DFT results

interstitially incorporated Li in amorphous GeS<sub>2</sub>, total charge +1, sample mean over the set of cells; r²SCAN (remark: a learned potential made the glass; the guest binds to a flaw of the glass in some cells); Bader charge of Li (at the start of migration) 0.91 e; net spin moment (at the start of migration) 0.0 μB; distance from Li to its nearest atom (at the start of migration) 2.49 Å; strain energy of the glass (at the start of migration) 0.00 eV
beta-gallium oxide (C2/m), Li-N pair (Li<sub>i</sub>–N<sub>O</sub>), charge 0, on the O site with 4 Ga at 1.87 to 2.07 Å, atom: Li with 4 O at 1.77 to 2.13 Å and 2 Ga at 2.30 to 2.34 Å, part of the defect; r²SCAN; Bader charge of Li (ground state) 0.82 e